Calculated properties

cubic Y2O3 (Ia-3), vacancy of Y, charge +2, spin 3/2, on the Y site with 6 O at a mean 2.28 Å, about C2 symmetry, nucleus: O with 1 O at 1.32 Å and 2 Y at 2.57 to 2.62 Å, 3.67 Å from the atom with the most spin, mean of 2 alike
functional: DFT-HSE06
remark: the state is in doubt; the ground state is unsure
isotropic hyperfine parameter a for ¹⁷O: -15.4 MHz
electron–nuclear dipolar coupling constant T for ¹⁷O (A∥ = A_iso + 2T): -28.1 MHz
spin-up minus spin-down electron count in the atom's Voronoi cell: 0.481 electrons
l = 0 projected spin population in the atom's PAW sphere: 0.009 electrons
integrated p spin density inside the atomic PAW sphere: 0.398 electrons

RuSi (Pm-3m), O trapped at a vacancy of Ru, O next to 2 Si and 1 Ru
functional: DFT-r2SCAN
smallest ħω of the three localized O modes in a rigid host lattice: 51 meV
second-lowest of the three local vibrational mode energies of O (host atoms fixed): 57 meV
highest of the three localised-mode energies of oxygen (frozen host): 65 meV

gaseous SnF⁻, triplet, anion of: tin monofluoride
functional: ωB97X-D3(BJ)
energy of zero-point vibrations: 0.028 eV
harmonic frequency ωe: 455 1/cm

bare Ru(0001), ordered monolayer of the alkyne C8H6 (R-C≡CH → RCC* + ½ H2, R = phenyl)
functional: BEEF-vdW on rev-vdW-DF2 geometries
remark: not checked against measurements; a small difference, which magnifies errors
differential reaction energy per molecule from 3.17 to 3.97 molecules/nm² (negative = favorable): -2.2 eV
differential reaction energy per molecule from 3.97 to 4.54 molecules/nm² (negative = favorable): -0.7 eV

gaseous MoF5(SMe), name: pentafluoro(methanethiolato)molybdenum
functional: binary-encounter-Bethe (BEB) theory on Hartree-Fock orbitals with an ωB97M-V threshold
remark: not checked against measurements; Hartree-Fock's electronic state may differ from DFT's
⟨σ_ion v⟩ for Maxwellian electrons at kT_e = 2 eV: 1.2e-16 m³/s
⟨σ_ion v⟩ for Maxwellian electrons at kT_e = 3 eV: 1.1e-15 m³/s
⟨σ_ion v⟩ for Maxwellian electrons at kT_e = 5 eV: 9.1e-15 m³/s
⟨σ_ion v⟩ for Maxwellian electrons at kT_e = 10 eV: 6.2e-14 m³/s

MoOI2 adsorbed on Si-terminated t-MoSi2(112)
functional: r2SCAN+rVV10//rev-vdW-DF2
remark: the same calculation in rev-vdW-DF2 missed its lab check on binding energies; some starts fell apart, so it may be short-lived
adsorption Gibbs free energy ΔG_ads(T, p) at T = 200 °C and p = 10 Pa, harmonic approximation: -3.27 eV
adsorption Gibbs free energy ΔG_ads(T, p) at T = 300 °C and p = 10 Pa, harmonic approximation: -2.96 eV
adsorption Gibbs free energy ΔG_ads(T, p) at T = 400 °C and p = 10 Pa, harmonic approximation: -2.65 eV

gaseous Ru(CO)2(NH3), name: amminedicarbonylruthenium
functional: ωB97M-V//ωB97X-D3(BJ)
remark: not checked against measurements; unsure, as CCSD(T) disagrees
adiabatic ionisation energy: 6.38 eV

the reaction Rh(CH2CHCH2)3(g) + 6 chd(g) → Rh(s) + 6 C6H6(g) + 3 CH3CHCH2(g) + 9/2 H2(g), chd: 1,3-cyclohexadiene
functional: ωB97M-V with measured sublimation enthalpies
remark: this method missed its lab check
ΔrH(298 K): -3.97 eV

monolayer CdBr2 on monolayer InSe (parallel, AbbA CaB stacking), anion positions in capital letters, lowest plane first, strained to remove the lattice mismatch
functional: optB86b-vdW
remark: not checked against measurements
potential step (top vacuum minus bottom vacuum): 77.7 mV
interlayer shear mode (SM) frequency for rigid layers: 13.3 1/cm
layer-breathing phonon frequency with the layers treated as rigid: 24.4 1/cm

MoOBr3 adsorbed on Mo(110)
functional: rev-vdW-DF2
adsorption zero-point energy difference, adsorbed minus free state: 0.01 eV
net QTAIM charge on the adsorbate: -1.98 e
ΔΦ upon adsorption (1 adsorbate per 1.12 nm²): -0.45 eV
ω_max of the adsorbate (harmonic): 442 1/cm

low-density amorphous InGaZnO4 (5.24 g/cm³), O atom (bonded to 1 In, 2 Ga and 1 Zn; 3.98 Å from the defect) at an O vacancy (charge 0; the missing O was bonded to 2 In and 2 Zn; nearest metals In at 1.8 Å, In at 2.2 Å, Zn at 2.5 Å and Zn at 2.6 Å)
functional: DFT-r2SCAN
remark: not checked against measurements; a learned potential made the glass; with the core hole its sign may differ
O 1s BE shift (initial state only) vs. mean O BE of the defect-free film: 0.44 eV
initial-state chemical shift of the O 1s XPS binding energy from the same atom's defect-free value: -0.32 eV

β-silicon nitride, tantalum at an interstitial site (Ta_i), charge +2, spin 3/2, about S6 symmetry, nucleus: Ta with 6 N at 2.37 Å, part of the defect and with the most spin
functional: DD-PBE0 on HSE06 geometries
remark: transition-metal guests' couplings missed their lab check; the orbital term is left out, and may be large; the isotropic part lacks core polarization
dipolar hyperfine coupling constant of ¹⁸¹Ta (T in A∥ = a_iso + 2T): -0.16 MHz

TiCl4 adsorbed on bare θ-TaN(0001), ending in Ta, coverage 1.12 per nm², intact
functional: rev-vdW-DF2
remark: the same calculation in r2SCAN+rVV10 missed its lab check; partly dissociated, with a bond stretched by over 18%; the surface is metastable, as it has a lower form; at best metastable, as a reacted form is lower in r2SCAN+rVV10
adsorption energy, defined as E(adsorbate/surface) − E(surface) − E(free adsorbate): -3.87 eV

Σ13[001](510) symmetrical tilt grain boundary in FCC aluminum
functional: DFT-r2SCAN
r_void,max (void center to nearest nucleus): 2.31 Å

polar orthorhombic (Pca21) ZrO2 with Ni on 6.25% of the cation sites and compensating vacancies on 3.12% of the O sites, stress-free, one quasi-random Zr30Ni2O62 cell, uniform polarization reversal through the tetragonal structure
functional: DFT-PBEsol
remark: the same calculation in r2SCAN+rVV10 missed its lab check; real films switch at far lower fields
intrinsic Ec from the steepest slope of the path (forward): 7.6 MV/cm
Ec,int from the path's maximum slope, backward direction: 7.2 MV/cm

indium nitride (#186), basal-plane full screw dislocation, Burgers vector 1/3⟨11-20⟩, line along ⟨11-20⟩, core structure: glide set, reconstructed with a double period, dipole array with cores 17 Å apart
functional: DFT-r2SCAN
remark: not checked against measurements; a filled level lies in the conduction band, which a lone core would probably empty
Ec at r0 = b: 0.685 eV/Å
total dislocation energy per unit length, core plus elastic: 1.028 eV/Å

ZrO2 (polar orthorhombic Pca2₁) doped with Sr on 3.12% of the cation sublattice and charge-balanced by vacancies on 1.56% of O sites, in-plane lattice fixed to the polar phase's (001) plane at +1% biaxial strain, most stable orientation of this phase, one Zr31SrO63 special quasirandom structure
functional: HSE06 on r2SCAN+rVV10 geometries
remark: not checked against measurements
calculated energy band gap (counting any defect levels): 5.08 eV

one Ru atom on free-standing monolayer 1H-WS2 with a vacancy of one W and three of its S neighbours (cut from the upper face), where it lands from above, in a periodic sheet of 77 atoms
functional: r2SCAN+rVV10
E_HOMO vs. vacuum level on the side with the atom: -5.56 eV
lowest unoccupied molecular orbital (LUMO) energy with respect to the vacuum on the atom's side of the sheet: -5.14 eV

wurtzite CdS (P63mc), interstitial Mo
functional: r2SCAN+rVV10 with HSE06 band edges
remark: a lower state may be missing; less sure for a partly filled d or f shell; a charge may not be stable
charge-state transition level (2+/+) referenced to the VBM: 1.84 eV
charge-state transition level (2+/+) under the CBM: 0.39 eV
charge-state transition level (+/0) referenced to the VBM: 1.98 eV
charge-state transition level (+/0) under the CBM: 0.25 eV

amorphous Al2O3 with 7.2×10¹⁴ OH/cm², reaction MoF6 → MoF5* + F* at a full inhibitor layer of ethanol (bound by EtOH + OH* → C2H5O* + H2O; 5.4 per nm²), less one molecule per cell,, 1.11 nm² supercell
functional: rev-vdW-DF2//r2SCAN+rVV10
remark: not checked against measurements; one patch of a glass that a learned potential made; other bonds change too; the slab has a lower form
reaction energy to the adsorbed products, relative to the separated reactants: -0.80 eV

EtI adsorbed on W(110), with half a layer of O in threefold hollows (2×1), coverage 0.88 per nm², intact
functional: rev-vdW-DF2
shortest I-W bond length between adsorbate and surface: 2.92 Å

6-layer WSe2 slab with the stacking sequence AbA BcB CaC AbA BcB CaC, bottom-up stacking notation, uppercase anions
functional: HSE06-D3(BJ) on r2SCAN+rVV10 geometries
remark: not checked against measurements
potential step (top vacuum minus bottom vacuum): -230.7 mV
perpendicular 2D polarization P⊥ (positive from bottom to top): -2.043 pC/m

*Al(Me-amd)Cl → *Al(Me-amd) + *Cl on CoAl(110) (Al/Co termination), Me-amd: N,N'-dimethylacetamidinate
functional: harmonic transition-state theory on optB88-vdW//rev-vdW-DF2
remark: the same calculation in rev-vdW-DF2 missed its lab check on barriers
log10(kf/s⁻¹) at 200 °C: 10.7
log10(kf/s⁻¹) at 300 °C: 11.1
log10(kf/s⁻¹) at 400 °C: 11.4
common logarithm of the rate constant of the back reaction in s⁻¹ per site, at 300 °C and unit coverages: 10.5

the reaction Ti(NH2)Cl4* → Ti(NH)Cl4* + H* on N/Ti-terminated TiN(100)
functional: harmonic transition-state theory on rev-vdW-DF2
remark: this method missed its lab check on barriers
log10(kf/s⁻¹) at 200 °C: 0.4
log10(kf/s⁻¹) at 300 °C: 2.5
log10(kf/s⁻¹) at 400 °C: 4.1
common logarithm of the rate constant of the back reaction in s⁻¹ per site, at 300 °C and unit coverages: 8.5